First-principles data

Q: What does DFT-r2SCAN give for an In atom (neighbours O at 2.05, 2.06 and 2.21 Å; H at 1.73 Å; nearest metal Ga at 3.05 Å; 1.73 Å from the defect) at interstitial H (charge -1; as H on metal; nearest metals In at 1.7 Å, Zn at 1.9 Å, Ga at 2.3 Å, Ga at 2.9 Å and In at 3.3 Å) in amorphous phase of In-Ga-Zn-O with 1:3:2 cation stoichiometry (remark: not checked against measurements; a learned potential made the glass; usually not the lowest form at this charge; without the cell's charged background, about 0.2 eV higher per unit of positive charge; with the core hole its sign may differ)?
A: The ΔE_B(In 1s, initial state) with respect to the pristine-film In average is 0.47 eV and the initial-state chemical shift of the In 1s XPS binding energy from the same atom's defect-free value is 0.15 eV.

Task: estimate the r2SCAN+rVV10 result for the reaction Si-H + H2O → Si-OH + H2 of one molecule with one Si-H bond in hydrogenated amorphous Si network (H12Si108) in which 10% of the atoms are H (lowest found in a search over such bonds) (remark: this method missed its lab check on reaction energies; a learned potential made the glass; some cells of the glass have a lower form).
Answer: overall reaction energy from the separated molecule and glass to the reacted glass and gaseous by-product (negative if exothermic) -0.78 eV

Q: What does r2SCAN+rVV10//rev-vdW-DF2 give for the reaction Ir(MeCp)(cod)(g) + 9/2 CH3CH2OH(g) → Ir(s) + 9/2 CH3CHO(g) + 7 C2H4(g) (cod: 1,5-cyclooctadiene) (remark: this method missed its lab check, putting depositions too far uphill)?
A: The E_elec(products) − E_elec(reactants) is 6.35 eV, the reaction free energy at 200 °C with each gas at 1 bar is 0.38 eV, the reaction free energy at 300 °C with each gas at 1 bar is -0.70 eV and the reaction free energy at 400 °C with each gas at 1 bar is -1.77 eV.

Q: What does RPBE//r2SCAN+rVV10 give for the reaction H(surface) + 1/2 F2(g) → F(surface) + 1/2 H2(g) on 4H-SiC(0001), with one H on each top Si atom, after replacing 6.1 H per nm² by F (0.98 nm² cell) (remark: r2SCAN+rVV10 missed its lab check on metals; on the hexagonally stacked one of this polytype's two terraces)?
A: The coverage-averaged reaction energy, 0 → this coverage is -3.79 eV.

Q: What does HSE06//r2SCAN+rVV10 give for the reaction O(surface) + Br2(g) → 2 Br(surface) + 1/2 O2(g) on previously adsorbate-free (110) face of rutile-structure TiO2 in which 2 bromine atoms take the place of each of 5.2 oxygen atoms per nm² (1.15 nm² cell) (remark: not checked against measurements; a rebuilt layer, which a real surface needn't reach; sensitive to the slab's thickness)?
A: The coverage-averaged reaction energy, 0 → this coverage is 1.34 eV.

Task: estimate the r2SCAN + Landauer transport result for Al at the Σ5 (001) twist grain boundary in bcc Mo (substituting for Mo, 2.01 solute atoms per nm²) (remark: this method missed its lab check on pure metals' clean boundaries; may not be converged).
Answer: segregation-induced change in GB specific resistance 0.070 fΩ m², area-specific resistance 1.19 fΩ m², average electron reflection coefficient 59.5 % and Landauer conductance divided by cross-sectional area 0.5002 ×10¹⁵ S/m²

Q: What does LAK + Boltzmann transport with a constant mean free path give for Li2AuSn2 (I41/amd, tetragonal) (r2SCAN structure) (remark: the same calculation in r2SCAN missed its lab check)?
A: The ordinary low-field Hall coefficient R_H for B ∥ a at 295 K (negative for electrons) is 7.48 ×10⁻¹⁰ m³/C, the normal Hall coefficient at 295 K in a weak magnetic field parallel to c (negative for n-type conduction) is 3.37 ×10⁻¹⁰ m³/C and the low-field ordinary Hall constant at 295 K, averaged over field directions (positive if hole-like) is 6.11 ×10⁻¹⁰ m³/C.

Task: estimate the r2SCAN+rVV10 with HSE06 band edges result for P_{Se} in 2H-molybdenum diselenide (remark: may be too deep; only probably shallow; this method missed its lab check).
Answer: (0/−) acceptor level above the valence band 0.10 eV and (0/−) acceptor level below the conduction band 1.30 eV

Q: What does PBE0-D3(BJ)//ωB97X-D3(BJ) give for gaseous ZnH(NiPr2) (name: (diisopropylamido)hydridozinc) (remark: not checked against measurements; the ion is at best metastable)?
A: The EA_adiab is -0.30 eV and the first VDE of the corresponding monoanion is 0.72 eV.

Q: What does HSE06 ΔSCF on r2SCAN geometries give for an O atom (of a hydroxyl; neighbours Ga at 1.85 Å (which has 4 O), Ga at 2.14 Å (5 O); H at 0.992 Å; 0.99 Å from the defect) at interstitial H (charge +1; as a hydroxyl; nearest metals Ga at 2.3 Å, Ga at 2.6 Å, In at 2.8 Å, In at 3.1 Å and In at 3.1 Å) in amorphous InGaZnO4 (cooled at 3 K/ps) (remark: a learned potential made the glass; without the cell's charged background, about 0.2 eV higher per unit of positive charge)?
A: The O 1s chemical shift in binding energy, referenced to the average of all O sites in the defect-free film is 1.45 eV.

Q: What does ωB97X-D3(BJ) give for gaseous Ni(PF3)⁻ (doublet, anion of: (trifluorophosphine)nickel)?
A: The vibrational zero-point energy is 0.261 eV, the harmonic frequency of the softest vibrational mode is 158 1/cm and the largest harmonic wavenumber is 829 1/cm.

Q: What does DFT-r2SCAN give for the C_{i}-Sb_{Si} associate in silicon-I (charge 0, Cs symmetry, atom: the defect's C, with 3 Si as neighbours)?
A: The Einstein wavenumber ν̃_E in the stiffest direction with the remaining atoms held fixed is 926 1/cm, the second-highest vibrational wavenumber from the single-atom partial Hessian (all other atoms frozen) is 779 1/cm and the Einstein wavenumber along the softest principal axis (all other atoms fixed) is 205 1/cm.

Q: What does ωB97M-V/SMD//B3LYP-D4 with no outer waters give for the [HfF(OH)5]²⁻ dianion in the aqueous phase (octahedral, singlet)?
A: The energy of the highest occupied molecular orbital is -9.788 eV, the lowest unoccupied MO energy (orbital may be spatially diffuse) is 0.904 eV, the ΔE_solv (continuum model) is -919.3 kJ mol⁻¹ and the electric dipole moment μ (centre-of-mass origin) is 5.03 D.

Task: estimate the ωB97M-V//ωB97X-D3(BJ) result for gaseous GaCl(NMe2)2 (name: chlorobis(dimethylamido)gallium).
Answer: energy change of the cation on relaxation from the neutral geometry -0.29 eV

Q: What does DFT-HSE06 give for Fe_{Si} in sinoite (disilicon dinitride oxide) (charge -1, spin 5/2, about C1 symmetry, nucleus: N with 2 Si at 1.67 to 1.68 Å and 1 Fe at 1.89 Å, 1.89 Å from the atom with the most spin) (remark: the sign means little, as η is near 1)?
A: The ¹⁴N nuclear quadrupole coupling constant is -1.15 MHz and the quadrupole asymmetry parameter is 0.91.

Task: estimate the rev-vdW-DF2 result for cyclo[C(CH(CH3)2)CHCH2C(CH3)CHCH]* on Ru(10-11).
Answer: net atoms-in-molecules (AIM) charge of the adsorbate -0.38 e, work-function difference between the surface with and without the adsorbate, one adsorbate per 1.59 nm² -0.87 eV and harmonic ν_max of the adsorbate 3058 1/cm

Task: estimate the HSE06-D3(BJ)//r2SCAN+rVV10 with a ωB97M-V cluster correction result for the etch step (*O)SiF3 + HF(g) → *OH + SiF4(g) (HF breaking the last Si-O back bond; once the site has reacted with 2 HF) on α-cristobalite SiO2(101) with 4.9 F per nm² (1.63 nm² cell) (remark: r2SCAN+rVV10 missed its lab check on barriers).
Answer: activation barrier relative to the adsorbed reactants 1.32 eV, barrier height relative to the separated reactants 0.98 eV, activation energy of the reverse reaction starting from the adsorbed products 1.41 eV and max(E_later − E_earlier) over all pairs of states on the reaction pathway, desorption included 1.32 eV

Task: estimate the ωB97M-V//ωB97X-D3(BJ) result for the gas-phase dissociative ionization e⁻ + SeHI → SeI + H⁺ + 2 e⁻ (remark: not checked against measurements).
Answer: 0 K thermochemical threshold energy 16.38 eV

Q: What does transition-state theory on rev-vdW-DF2//r2SCAN+rVV10 give for the reaction Mo(CO)6 → Mo(CO)5* + CO at a full inhibitor layer of butylphosphonic acid (bound by BuPO3H2 + OH* → PC4H10O3* + H2O; 5.4 per nm²) on a-Al2O3 with an OH site density of 7.2 sites/nm² (1.11 nm² cell, gas at 10 Pa) (remark: not checked against measurements; a structure isn't fully relaxed; from a constrained structure, not a true saddle; one patch of a glass that a learned potential made; the final products' energy is unknown; the reference layer relaxed to a lower form; the slab has a lower form; with estimated vibrations)?
A: The log10 of the site-normalized net reaction rate in s⁻¹ at 150 °C, with competing channels neglected is -144.6, the log10 of the site-normalized net reaction rate in s⁻¹ at 250 °C, with competing channels neglected is -117.0 and the log10 of the site-normalized net reaction rate in s⁻¹ at 350 °C, with competing channels neglected is -98.3.

Task: estimate the RPBE result for Mn_{Zr} in rock salt zirconium mononitride (Fm-3m, cubic) (remark: not checked against measurements).
Answer: principal value of the isotropic elastic dipole tensor, P (positive = expansive) -2.8 eV

Q: What does PBEsol ΔSCF on r2SCAN+rVV10 geometries give for a Si atom (in C6H15NSi; bonded to 2 H and N, and to 3 W of the surface) of reacted SiH3(NiPr2) (split into C6H16NSi (on W) and H (on W)) on bare W(110) (coverage 0.88 per nm²) (remark: not checked against measurements; other products may be lower)?
A: The Si 2p3/2 core-level shift with respect to gaseous SiH3(NiPr2) (its Si bound to 3 H and N) after addition of the adsorbate-free surface work function is -1.06 eV.

Q: What does r2SCAN molecular dynamics give for a lattice O atom given an initial recoil energy in HfO2 (hafnium dioxide) (monoclinic baddeleyite structure, axes a < b < c, β = 99°, bonded to 4 Hf, 192-atom cell at 0 K, kicked along [-1 0.34 0.28], 20° from pointing at a bonded neighbour, on a line that passes 0.7 Å from the Hf atom 2.0 Å ahead, one trajectory after a recoil of 29.7 eV)?
A: The number of surviving Hf vacancies is 0.00, the number of surviving O vacancies is 1, the residual misplaced atom count (interstitial, shifted or anti-site) is 2, the number of same-species replacements is 1 and the distance between the initial and final positions of the primary knock-on atom (PKA) is 3.2 Å.

Q: What does ωB97M-V without VV10//ωB97X-D3(BJ) give for gaseous ReO2F2 (name: difluorodioxorhenium) (remark: not checked against measurements)?
A: The isotropic static electronic polarizability is 6.39 Å^3.

Q: What does HSE06 on r2SCAN+rVV10 geometries give for polar o-ZrO2 with 25% of the cations replaced by Sn (stress-free, one quasi-random Zr24Sn8O64 cell) (remark: not checked against measurements)?
A: The computed bandgap (counting any defect levels) is 5.01 eV.